Calculated properties

When Rh3AgCu2Al2 (space group Pmmm) is calculated with GGA-PBEsol, the D(E) averaged from about 0.2 eV below to about 0.2 eV above EF is 0.397 states/eV per atom, the Hill-averaged shear modulus GH is 77.09 GPa, the VRH-averaged elastic modulus E is 204.0 GPa, the Hill-averaged Poisson ratio is 0.323, the longitudinal wave speed cL in a polycrystal is 5.604 km/s and the transverse acoustic velocity vT in polycrystalline form is 2.866 km/s. When Pb2Sn2SeTe3 (space group C2/m) is calculated with HSE, the computed minimum direct energy gap is 0.566 eV. We ran r²SCAN on Ba3Sc2HfO9 (space group P-3m1) ((0001) plane strained biaxially by -0.5%) and found that its perpendicular strain ε⊥ along the (0001) normal is 0.419 %. When YCuZnGe2 (space group I4mm) is calculated with LDA, the computed Eg is 0.00 eV. We ran WC on Ta4Mo3 (space group C2/m) and found that its computed Eg is 0.00 eV. When CuGa2S4 (space group P-3m1) is calculated with r2SCAN+rVV10, the bulk elastic modulus is 45 GPa. We ran r2SCAN+rVV10 on Sc2Rh4ZnGe (space group R-3m) and found that its ΔEf is -0.93 eV per atom. We ran EAM (force field) on Fe5PdNi6 (space group Cmmm) (-4.5% uniaxial strain along [100]) and found that its V/N is 11.6 Å³ per atom. We ran BLYP on UWB4 (space group Cmmm) (remark: doubtful) and found that its maximum site-projected spin moment is 0.807 μB. When Pb3Hg3S2Te4 (space group P4mm) is calculated with WC, the D(E) averaged from about 0.4 eV below to about 0.4 eV above EF is 0.428 states/eV per atom. We ran GGA-PBEsol on WRu8 (space group I4/mmm) (strained +1.5% in shear between [001] and [110]) and found that its D(E) averaged from about 0.2 eV below to about 0.2 eV above EF is 1.063 states/eV per atom, its strain-induced change in total energy is 2.343 meV/atom and its shear stress σs is 3.666 GPa. We ran TM on V6O (space group P-31m) and found that its V/N is 12.4 Å³ per atom.